Calculated properties

H diffusion along the Σ17 (410)[001] symmetric tilt grain boundary in fcc Cu was studied in DFT-r2SCAN (remark: this method missed its lab check), where its segregation energy from the Cu lattice interior, most stable bulk site as reference (negative = stable segregation) equals -0.27 eV.